First-principles data

[HSE06] B4AsN3 (space group P-43m): E_mix (ref. BN and BAs, both F-43m) = 719.6 meV per atom
[PBEsol] B4As3N (space group No. 215): E_mix (ref. BN and BAs, both F-43m) = 445.5 meV per atom